| Compound | Symmetry | Functional | Magnetic moment [μB/atom] |
|---|---|---|---|
| tetragonal Ca3MgS4 | P4/mmm | r²SCAN+rVV10 | 0.00 |
| tetragonal rutile tin dioxide | - | HSEsol | 0.00 |
| monoclinic Li2CuGa3 | C2/c | DFT-r2SCAN | 0.00 |
| Fe3Ni8 | P4/mmm | DFT-r2SCAN | 1.36 |